DFT results

Calculations on CdZn2Se3 (Cc) with r2SCAN+rVV10 and r2SCAN yield a largest longitudinal e of 0.15 C/m², a largest longitudinal d of 2.3 pC/N, a largest shear d of 4.0 pC/N, a size of hydrostatic d of 0.2 pC/N, a largest longitudinal g of 26.4 mV m/N and a largest thickness coupling k2 of 0.3 %. Calculations on O9Rb2V4 (P42/m) with r2SCAN+U yield a highest phonon frequency of 1026 cm-1. With DFT-HSE06, we obtain for the inner-shell 4f7/2 electrons of Bi atoms in α-magnesium bismuthide (P-3m1) a binding energy from the valence band top of 155.19 eV. With DFT-PBEsol, we obtain for B10Rh14Sr5 (Fmmm) an electron phonon coupling lambda of 0.16, a three lowest branches share of lambda of 4 %, a superconducting temperature of 0.00 K, a superconducting temperature anisotropic of 0.00 K, a Sommerfeld coefficient with phonon enhancement of 15 mJ/(K² mol of formula units) and a states of both spins at Fermi level of 0.19 per eV per atom. With HSE06 + spin-orbit coupling, we obtain for holes in N6ScW2Y (C2/c) a highest power factor over relaxation time (300 K) of 7.9 ×10¹⁰ W/(m K² s), a highest power factor over relaxation time (600 K) of 19 ×10¹⁰ W/(m K² s) and a highest power factor over relaxation time (900 K) of 29 ×10¹⁰ W/(m K² s). With DFT-r2SCAN, we obtain for Ba4Bi3O10 (I4/mmm) (remark: has imaginary modes; without LO-TO splitting) a top optical phonon of 498 cm-1. With r2SCAN+rVV10, we obtain for AsGaSeSi (P3m1) a vibrational free energy (50 K) of 38 meV/atom, a vibrational free energy (100 K) of 35 meV/atom, a vibrational free energy (200 K) of 17 meV/atom, a vibrational free energy (298 K) of -10 meV/atom, a vibrational free energy (600 K) of -135 meV/atom and a vibrational free energy (1000 K) of -359 meV/atom. Calculations on SnSrZn (P63/mmc) with r2SCAN + spin-orbit coupling (remark: The undoped crystal's own electrons and holes change the coefficient by 10 μV/K or more up to 10²⁰ per cm³ at 300 K, up to 10²⁰ at 600 K and up to 10²⁰ at 900 K, and the second set's often at heavier doping and lower temperature too. Those values, of which some even have their sign reversed, hang on the overlap, and on giving electrons and holes the same relaxation time. r2SCAN can close a real gap. HSE06 gives these bands no gap) yield a undoped Seebeck coefficient (300 K) of -21 μV/K, a undoped Seebeck coefficient (600 K) of -22 μV/K and a undoped Seebeck coefficient (900 K) of -20 μV/K. With DFT-r2SCAN, we obtain for BiIrO4 (C2/c) a vibrational free energy (50 K) of 62 meV/atom, a vibrational free energy (100 K) of 60 meV/atom, a vibrational free energy (200 K) of 49 meV/atom, a vibrational free energy (298 K) of 31 meV/atom, a vibrational free energy (600 K) of -63 meV/atom and a vibrational free energy (1000 K) of -244 meV/atom. Calculations on ZnInON (Pca21) with DFT-r2SCAN yield a largest longitudinal e of 1.37 C/m², a largest longitudinal d of 12.5 pC/N, a largest shear d of 16.4 pC/N, a size of hydrostatic d of 1.1 pC/N, a largest longitudinal g of 84.7 mV m/N and a largest thickness coupling k2 of 7.1 %. With HSE06 + spin-orbit coupling, we obtain for mobile electrons in copper germanium sulfide (Cu2GeS3) (Imm2) a Seebeck coefficient at 900 K (doping 1e+18 per cm³) of -238 μV/K, a Seebeck coefficient at 900 K (doping 1e+19 per cm³) of -394 μV/K, a Seebeck coefficient at 900 K (doping 1e+20 per cm³) of -239 μV/K and a Seebeck coefficient at 900 K (doping 1e+21 per cm³) of -84 μV/K. Calculations on AsHgP (R3m) with DFT-HSE06 yield an electronic permittivity of 13.3, a refractive index of 3.64, a birefringence of 0.627, a reflectance below the gap of 0.324 and an electronic polarisability of 14.3 Å³ per formula unit. With r2SCAN + spin-orbit coupling, we obtain for mobile electrons in Ba2BiMgSb (Cmc21) (remark: The undoped crystal's own electrons and holes change the coefficient by 10 μV/K or more up to 10¹⁸ per cm³ at 900 K, and the second set's often at heavier doping and lower temperature too. Those values hang on the gap, and on giving electrons and holes the same relaxation time. r2SCAN usually makes a gap too narrow. HSE06 gives these bands a gap of 0.82 eV) a highest power factor over relaxation time (300 K) of 3.5 ×10¹⁰ W/(m K² s), a highest power factor over relaxation time (600 K) of 10 ×10¹⁰ W/(m K² s) and a highest power factor over relaxation time (900 K) of 19 ×10¹⁰ W/(m K² s). Calculations on Ba3Nb2MoO9 (P-3m1) (at 600 K) with r2SCAN+U (remark: metallic, and in good metals electrons carry most of the heat; the lattice part leaves out scattering by electrons, so may be too high) yield a lattice thermal conductivity of 4.1 W/(m K), an isotopically pure lattice thermal conductivity of 4.1 W/(m K), a lattice thermal conductivity in 100 nm grains of 3.3 W/(m K), a lattice thermal diffusivity of 1.5 mm²/s, an isochoric heat capacity of 2.82 MJ/(m³ K) and a heat capacity weighted anharmonic linewidth percent of frequency of 3.7. With r2SCAN+rVV10, we obtain for C4H3KN2O4 (C2/c) (remark: without LO-TO splitting) a top optical phonon of 3158 cm-1. Calculations on TiPtSi (Pnma) with r2SCAN + spin-orbit coupling (remark: The undoped crystal's own electrons and holes change the coefficient by 10 μV/K or more up to 10²¹ per cm³ at 300 K, up to 10²¹ at 600 K and up to 10²¹ at 900 K, and the second set's often at heavier doping and lower temperature too. Those values hang on the overlap, and on giving electrons and holes the same relaxation time. HSE06 gives these bands no gap) yield a undoped Seebeck coefficient (c, 300 K) of 35 μV/K, a undoped Seebeck coefficient (c, 600 K) of 9 μV/K and a undoped Seebeck coefficient (c, 900 K) of -14 μV/K. With r2SCAN + spin-orbit coupling, we obtain for mobile electrons in MgH4C4O6 (C2/c) a Seebeck coefficient at 600 K (doping 1e+18 per cm³) of -766 μV/K, a Seebeck coefficient at 600 K (doping 1e+19 per cm³) of -567 μV/K, a Seebeck coefficient at 600 K (doping 1e+20 per cm³) of -369 μV/K and a Seebeck coefficient at 600 K (doping 1e+21 per cm³) of -168 μV/K. Calculations on MgCdTe2 (Cm) with r2SCAN+rVV10 yield a vibrational free energy (50 K) of 22 meV/atom, a vibrational free energy (100 K) of 15 meV/atom, a vibrational free energy (200 K) of -13 meV/atom, a vibrational free energy (298 K) of -52 meV/atom, a vibrational free energy (600 K) of -216 meV/atom and a vibrational free energy (1000 K) of -493 meV/atom. Calculations on GeIrP (Pmn21) (absolute temperature 600 K) with DFT-r2SCAN yield a cubic forces at classical thermal displacements percent of harmonic of 18, a four phonon percent of heat carrying phonons scattering of 7 and a tunnelling percent of conductivity of 0.00. Calculations on Mo2Se3S (P3m1) with r2SCAN+rVV10 (remark: without LO-TO splitting) yield a top optical phonon of 437 cm-1. Calculations on F6GaPd (P-1) (absolute temperature 600 K) with DFT-r2SCAN yield a median free path (heat carriers) of 13 nm, a median speed (heat carriers) of 3.2 km/s and a median lifetime (heat carriers) of 3.7 ps. With HSE06 + spin-orbit coupling, we obtain for holes in Ag2HgSiTe3Se (Cm) a Seebeck coefficient at 900 K (doping 1e+18 per cm³) of 502 μV/K, a Seebeck coefficient at 900 K (doping 1e+19 per cm³) of 398 μV/K, a Seebeck coefficient at 900 K (doping 1e+20 per cm³) of 227 μV/K and a Seebeck coefficient at 900 K (doping 1e+21 per cm³) of 108 μV/K. Calculations on sulvanite-type Cu3TaS4 (P-43m) with DFT-r2SCAN yield an electron Frohlich coupling of 0.159, an electron polaron binding of 7.7 meV, an electron polaron mass of 1.3 m_e, a hole Frohlich coupling of 0.135, a hole polaron binding of 6.5 meV and a hole polaron mass of 0.96 m_e. Calculations on CoO6Sr2U (P21/c) (absolute temperature 600 K) with r2SCAN+U yield a lattice thermal conductivity (a) of 2.0 W/(m K), a lattice thermal conductivity (b) of 1.8 W/(m K) and a lattice thermal conductivity (c) of 1.9 W/(m K).